r2SCAN+rVV10 gives orthorhombic Ta4MoS10 (Cmcm) (remark: the magnetic order is undecided) a net spin moment of 0.13 Bohr magnetons per atom.
r2SCAN+rVV10 predicts that orthorhombic Cs2ZrO3 (Cmcm) has a net spin moment of 0.00 Bohr magnetons per atom.
r2SCAN+rVV10 gives cubic Y4RhAg (F-43m) a net spin moment of 0.00 Bohr magnetons per atom.
r2SCAN+rVV10 predicts that Hf4AlP (I422) has a net spin moment of 0.00 Bohr magnetons per atom.
r2SCAN+rVV10 gives hexagonal Ac2PtTe (P63/mmc) a net spin moment of 0.00 Bohr magnetons per atom.
r²SCAN predicts that monoclinic CaThNb2O8 (C2) has a net spin moment of 0.00 Bohr magnetons per atom.
HSE predicts that mullite-type Bi2Ga4O9 has a net spin moment of 0.00 Bohr magnetons per atom.
r²SCAN predicts that orthorhombic Fe3Co3Ge2 (Pmmm) has a net spin moment of 1.43 Bohr magnetons per atom.
r2SCAN+rVV10 predicts that tetragonal LiPdAg3 (I4mm) has a net spin moment of 0.00 Bohr magnetons per atom.
r²SCAN gives rhombohedral YGa3S6 (R-3) a net spin moment of 0.00 Bohr magnetons per atom.
r²SCAN gives tetragonal HfZnAl2 (P4/mmm) a net spin moment of 0.00 Bohr magnetons per atom.
r2SCAN+rVV10 predicts that triclinic MgSi2O5 (P-1) has a net spin moment of 0.00 Bohr magnetons per atom.
r²SCAN gives orthorhombic Pd3Ag4 (Immm) a net spin moment of 0.00 Bohr magnetons per atom.
HSE predicts that orthorhombic Ba2La4CuPtO10 (Cmmm) (remark: the magnetic order is undecided) has a net spin moment of 0.06 Bohr magnetons per atom.
r²SCAN predicts that MgNiGe (Pnma) has a net spin moment of 0.00 Bohr magnetons per atom.
HSE06+D3 gives hexagonal HfW17Se36 (P-6m2) a net spin moment of 0.00 Bohr magnetons per atom.
r2SCAN+rVV10 gives trigonal Bi2Sn2S5 (P-3m1) a net spin moment of 0.00 Bohr magnetons per atom.
r²SCAN gives Ca2MnO4 (I41/acd) a net spin moment of 0.00 Bohr magnetons per atom.
HSE predicts that monoclinic LaNbO4 (P21/c) has a net spin moment of 0.00 Bohr magnetons per atom.
HSE06+D3 predicts that orthorhombic MoOF3 (Imm2) has a net spin moment of 0.00 Bohr magnetons per atom.
r2SCAN+rVV10 predicts that AgBiW2O8 (C2/m) has a net spin moment of 0.00 Bohr magnetons per atom.
GGA-PBEsol gives tetragonal CaLa2Bi2 (P4/mbm) a net spin moment of 0.00 Bohr magnetons per atom.
r2SCAN+rVV10 predicts that monoclinic La6Ge2SbTe3 (C2/m) has a net spin moment of 0.00 Bohr magnetons per atom.
HSE gives monoclinic Y2ScN3 (C2/m) a net spin moment of 0.00 Bohr magnetons per atom.